Task: estimate the r2SCAN+rVV10 result for TaW₃Bi [P4/nmm, #129].
Answer: formation energy 0.08 eV/atom

Q: What does DFT-r2SCAN give for MgSc₅Nb₆O₂₄ [P-1, #2]?
A: The formation energy is -3.23 eV/atom.